Computed values

[r2SCAN+U] NaAg2CeCl6 [P21/c, #14]: mean Bader basin volume (Na) = 9.3 Å³, mean Bader basin volume (Ag) = 21.7 Å³, mean Bader basin volume (Ce) = 20.1 Å³, mean Bader basin volume (Cl) = 30.6 Å³